When substitutional Si on the Ge site (8-fold site) in HfGe2 in C2/c, no. 15 (site fraction 1/20) is calculated with HSE, the density of states within about 0.4 eV of the Fermi level is 0.241 states/eV per atom.
We ran r²SCAN on TiRh8 in I4/mmm, no. 139 and found that its volume is 13.9 Å³/atom.